Simulation summary

PBEsol predicts that the Mo-Cu compound MoCu₅ (space group P4/mmm) has an electronic density of states near the Fermi level (within about 0.2 eV) of 0.453 states/eV per atom.
r²SCAN gives a (112̄0) slab of zirconium oxide Zr₃O (~11 Å thick, outermost Zr replaced by Sn) an electronic density of states near the Fermi level (within about 0.2 eV) of 0.527 states/eV per atom.